{"formula": "pre-reaction complex of the gas-phase ligand exchange RuF5 + GeH4 → RuHF4 + GeH3F", "case": "quartet", "xc": "ωB97X-D3(BJ)", "d(Ge–F) for the bond formed by the reaction [Å]": 2.85, "MBO of the Ge–F bond that forms in the reaction": 0.03}